DFT results

DD-r2SCAN run on low quartz (SiO2), N_i, net spin 0 μB at charge -1 and 1 μB at charge -2, in a metastable form at charge -1 (remark: a lower electronic state was found; one charge is never the lowest (negative U); one vibration describes it poorly; from an extrapolated curve; such values missed their lab check) finished: HR factor, q = -2, starting at the q = -1 geometry = 160